DFT results

Compound; System; Method; Remark; Thermodynamic energy threshold E_thr at 0 K [eV]
gas-phase EI fragmentation pathway SiF2I2 + e⁻ → SiFI2 + F⁺ + 2e⁻; -; r2SCAN-D4//ωB97X-D3(BJ); not checked against measurements; 23.80
gas-phase dissociative ionization e⁻ + Sn(tBu)(NMe2)2 → Sn(NMe2)2 + tBu⁺ + 2 e⁻; -; PBE0-D3(BJ)//ωB97X-D3(BJ); not checked against measurements; 7.28
electron-attachment-induced fragmentation of vapor-phase ClCN into CCl⁻ and neutral N; parent molecule: cyanogen chloride; B2GP-PLYP-D3(BJ)//ωB97X-D3(BJ); not checked against measurements; 6.73
the gas-phase dissociative ionization e⁻ + CNMe → CH2NC + H⁺ + 2 e⁻; parent molecule: methyl isocyanide; ωB97M-V//ωB97X-D3(BJ); -; 17.49